Calculated properties

Calculations on the (001) surface of NiAu [P4/nmm] (13.9 Å film) with optPBE-vdW yield a density of states within about 0.2 eV of the Fermi energy of 1.046 states/eV per atom, a spin polarisation of the electronic states near the Fermi level of -59.69 % and a largest single-site spin moment (m$_{max}$) of 0.479 μB.
Calculations on V$_7$Rh(100) [I4/mmm, tetragonal] (t$_{film}$ = 8.4 Å) with HSE yield a density of states within about 0.2 eV of the Fermi energy of 0.682 states/eV per atom.
Calculations on Rh$_6$Al$_6$Si$_2$Ge [R$\bar{3}$, rhombohedral] with PET-MAD-S 1.6 (machine-learned potential) yield a Hill-averaged shear modulus G$_H$ of 72.69 GPa, an aggregate Young's modulus Y (VRH) of 190.5 GPa, a highest Γ-point phonon frequency of the simulation cell of 372.9 1/cm, an enthalpy of mixing ΔH$_{mix}$ from the P$\bar{3}$m1 end members Rh$_2$Al$_2$Si and Rh$_2$Al$_2$Ge of 1.536 meV atom⁻¹, a Poisson's ratio (Voigt–Reuss–Hill average) of 0.310 and a longitudinal wave velocity of the polycrystalline aggregate of 6.262 km s⁻¹.
With GGA-PBEsol, we obtain for Ge$_3$Se$_4$(110) [C2/m, monoclinic] (t$_{film}$ = 7.1 Å) a density of states within about 0.2 eV of the Fermi energy of 0.347 states/eV per atom.